{"formula": "D022 Pd3V (100)", "sg": "I4/mmm", "case": "7.6 Å film", "xc": "DFT-PBEsol", "net magnetic moment [μB per atom]": 0.23}
{"formula": "CoNi2Cu2", "sg": "I4/mmm", "case": "(110) surface, 7.0 Å film", "xc": "DFT-PBEsol", "net magnetic moment [μB per atom]": 0.57}